Within ωB97M-V//ωB97X-D3(BJ), gaseous SOCl (name: chlorooxosulfur) (remark: a ground state's spin is unsure) is found to have an anion relaxation energy (E_relaxed − E_neutral geometry) of -0.29 eV.

gaseous SbBr2 (name: antimony dibromide) was studied in ωB97M-V//ωB97X-D3(BJ) (remark: a ground state's spin is unsure), where its anion relaxation energy (E_relaxed − E_neutral geometry) equals -0.15 eV.

Within ωB97M-V//ωB97X-D3(BJ), gaseous GeO(OH) (name: hydroxooxogermanium) is found to have an anion relaxation energy (E_relaxed − E_neutral geometry) of -0.23 eV.

gaseous MoCl5(SMe2) (name: pentachloro(dimethyl sulfide)molybdenum) was studied in ωB97M-V//ωB97X-D3(BJ), where its anion relaxation energy (E_relaxed − E_neutral geometry) equals -0.30 eV.

gaseous V(O)H3 (name: trihydridooxovanadium) was studied in ωB97M-V//ωB97X-D3(BJ), where its anion relaxation energy (E_relaxed − E_neutral geometry) equals -0.46 eV.

Within ωB97M-V//ωB97X-D3(BJ), gaseous TiCpMe (name: (cyclopentadienyl)(methyl)titanium) (remark: a ground state's spin is unsure; more diffuse functions might bind the anion more) is found to have an anion relaxation energy (E_relaxed − E_neutral geometry) of -0.02 eV.

gaseous TiCl(NH3) (name: amminechlorotitanium) was studied in ωB97M-V//ωB97X-D3(BJ) (remark: a ground state's spin is unsure; spin-contaminated), where its anion relaxation energy (E_relaxed − E_neutral geometry) equals -0.03 eV.

gaseous CoCl2(NMe3) (name: dichloro(trimethylamine)cobalt) was studied in ωB97M-V//ωB97X-D3(BJ), where its anion relaxation energy (E_relaxed − E_neutral geometry) equals -0.17 eV.

gaseous Se(NH2) (name: amidoselenium) was studied in ωB97M-V//ωB97X-D3(BJ), where its anion relaxation energy (E_relaxed − E_neutral geometry) equals -0.49 eV.

Within ωB97M-V//ωB97X-D3(BJ), gaseous NbF5(C2H4) (name: (ethylene)pentafluoroniobium) is found to have an anion relaxation energy (E_relaxed − E_neutral geometry) of -0.90 eV.

Within ωB97M-V//ωB97X-D3(BJ), gaseous Fe(C2H4)(CO)3 (name: tricarbonyl(ethylene)iron) (remark: a ground state's spin is unsure; spin-contaminated) is found to have an anion relaxation energy (E_relaxed − E_neutral geometry) of -0.63 eV.

Within ωB97M-V//ωB97X-D3(BJ), gaseous WBr2 (name: tungsten dibromide) (remark: a ground state's spin is unsure) is found to have an anion relaxation energy (E_relaxed − E_neutral geometry) of -0.33 eV.

gaseous InCl2(NHtBu) (name: (tert-butylamido)dichloroindium) was studied in ωB97M-V//ωB97X-D3(BJ), where its anion relaxation energy (E_relaxed − E_neutral geometry) equals -1.40 eV.

Within ωB97M-V//ωB97X-D3(BJ), gaseous Ru(NH2) (name: amidoruthenium) (remark: a ground state's spin is unsure; spin-contaminated) is found to have an anion relaxation energy (E_relaxed − E_neutral geometry) of -0.04 eV.

Within ωB97M-V//ωB97X-D3(BJ), gaseous MoMe(CO)2 (name: dicarbonyl(methyl)molybdenum) (remark: a ground state's spin is unsure) is found to have an anion relaxation energy (E_relaxed − E_neutral geometry) of -0.35 eV.

gaseous RuF4 (name: ruthenium tetrafluoride) was studied in ωB97M-V//ωB97X-D3(BJ), where its anion relaxation energy (E_relaxed − E_neutral geometry) equals -0.39 eV.

gaseous ZrMeCl (name: chloro(methyl)zirconium) was studied in ωB97M-V//ωB97X-D3(BJ) (remark: a ground state's spin is unsure), where its anion relaxation energy (E_relaxed − E_neutral geometry) equals -0.11 eV.

gaseous Ru(PMe3) (name: (trimethylphosphine)ruthenium) was studied in ωB97M-V//ωB97X-D3(BJ) (remark: spin-contaminated), where its anion relaxation energy (E_relaxed − E_neutral geometry) equals -0.06 eV.

Within ωB97M-V//ωB97X-D3(BJ), gaseous NBr (name: nitrogen monobromide) is found to have an energy change of the anion on relaxation from the neutral geometry (anion consists of weakly bound fragments) of -0.47 eV.

Within ωB97M-V//ωB97X-D3(BJ), gaseous FeCp(SiH3)(CO) (name: carbonyl(cyclopentadienyl)(silyl)iron) is found to have an anion relaxation energy (E_relaxed − E_neutral geometry) of -0.27 eV.

gaseous IrFCl2 (name: dichlorofluoroiridium) was studied in ωB97M-V//ωB97X-D3(BJ), where its anion relaxation energy (E_relaxed − E_neutral geometry) equals -0.33 eV.

Within ωB97M-V//ωB97X-D3(BJ), gaseous NiCl2(NCMe) (name: (acetonitrile)dichloronickel) is found to have an energy change of the anion on relaxation from the neutral geometry (anion consists of weakly bound fragments) of -0.65 eV.

gaseous Fe(NO)2 (name: dinitrosyliron) was studied in ωB97M-V//ωB97X-D3(BJ) (remark: spin-contaminated; a species has a lower electronic state than the one used; the ion may have a lower form), where its anion relaxation energy (E_relaxed − E_neutral geometry) equals 0.73 eV.

gaseous Zn(OtBu) (name: (tert-butoxo)zinc) was studied in ωB97M-V//ωB97X-D3(BJ), where its anion relaxation energy (E_relaxed − E_neutral geometry) equals -0.17 eV.

Within ωB97M-V//ωB97X-D3(BJ), gaseous TiCl3(NHMe) (name: trichloro(methylamido)titanium) is found to have an anion relaxation energy (E_relaxed − E_neutral geometry) of -0.53 eV.

Within ωB97M-V//ωB97X-D3(BJ), gaseous VBr (name: vanadium monobromide) (remark: a ground state's spin is unsure) is found to have an anion relaxation energy (E_relaxed − E_neutral geometry) of -0.05 eV.

Within ωB97M-V//ωB97X-D3(BJ), gaseous Nb(O)Me (name: methyloxoniobium) (remark: a ground state's spin is unsure; spin-contaminated) is found to have an anion relaxation energy (E_relaxed − E_neutral geometry) of -0.03 eV.

Within ωB97M-V//ωB97X-D3(BJ), gaseous Mo(C4H6)(CO)2 (name: (butadiene)dicarbonylmolybdenum) is found to have an anion relaxation energy (E_relaxed − E_neutral geometry) of -0.19 eV.

Within ωB97M-V//ωB97X-D3(BJ), gaseous GeOBr (name: bromooxogermanium) is found to have an anion relaxation energy (E_relaxed − E_neutral geometry) of -0.45 eV.

gaseous IrCl(NH2) (name: amidochloroiridium) was studied in ωB97M-V//ωB97X-D3(BJ) (remark: a ground state's spin is unsure; spin-contaminated), where its anion relaxation energy (E_relaxed − E_neutral geometry) equals -0.35 eV.

Within ωB97M-V//ωB97X-D3(BJ), gaseous PtOBr2 (name: dibromooxoplatinum) (remark: a ground state's spin is unsure) is found to have an anion relaxation energy (E_relaxed − E_neutral geometry) of -0.18 eV.

gaseous CoOF (name: fluorooxocobalt) was studied in ωB97M-V//ωB97X-D3(BJ), where its anion relaxation energy (E_relaxed − E_neutral geometry) equals -0.04 eV.